First-principles data

| compound | symmetry | theory | result |
|---|---|---|---|
| BaBe₂As₂ | P3̄m1 | r2SCAN | calculated density 4.90 g/cm3; energy of cohesion 3.74 eV atom⁻¹ |
| Ba₃CoO₄ | R3̄c | r2SCAN | mean atomic volume 19 Å3/atom |
| ordered Mg₂.₅Zn₀.₅As₂ | C2 | r2SCAN+rVV10 | formation enthalpy -0.6 eV atom⁻¹ |
| UMoB₄ | Cmmm | r2SCAN | spontaneous magnetization 0.00 T; magnitude of the spin polarization at the Fermi level 0.0 %; energy of the lowest non-ferromagnetic order relative to the ferromagnetic state -31.5 meV per magnetic atom |